First-principles data

We ran DFT-HSE06 on model 3 of an N-containing O vacancy near the interface of SiO2 on Si(001) (in the amorphous SiO2, 5.6 Å away from interface 1) (remark: one site in one model; this method missed its lab check) and found that its isotropic part of the 14N hyperfine tensor at the atom with the largest spin, charge state 0 is 27.4 MHz.

We ran DFT-HSE06 on a V_O–N complex near the Al2O3/Al0.25Ga0.75N(0001) interface (0.8 Å into amorphous Al2O3 from interface 1 (Ga face, (0001), of Al0.25Ga0.75N)) (remark: one site in one model; this method missed its lab check) and found that its isotropic part of the 14N hyperfine tensor at the atom with the largest spin, charge state +2 is 28.8 MHz.